Calculated properties

## H-covered 4H-SiC(000$\bar{1}$) with bilayer steps, apart from the reacting sites, reaction C2H2(g) → C2H2* (addition to dangling bonds; one C atom bonds to each site) at an atom of a step's edge and the lower terrace's nearest (bare Si and bare C), lateral cell area of 2.62 nm²
r2SCAN+rVV10 results
product-state bond length of the newly formed C–Si bond: 1.88 Å
new C-C bond length in the product: 1.51 Å

## otherwise clean Si(001)-(2×1) surface, reaction GaCH3* → Ga* + CH3* (decomposition of an adsorbed fragment; the group's CH3 moves to a surface Si atom that is two bonds from its site) bridging the two atoms of one dimer (Si and Si), lateral cell area of 2.36 nm²
r2SCAN+rVV10 results
remark: the surface rearranged as it relaxed
product-state bond length of the newly formed C–Si bond: 1.88 Å